MACE-MPA-0 (machine-learned potential) gives Ni₃AgCu₂ in P3m1, #156 a formation energy of 0.14 eV/atom.
vdW-DF-cx gives ordered Cd₀.₂₅Mg₀.₇₅S₀.₅Te₀.₅ in R3m, #160 a formation energy of -1.03 eV/atom.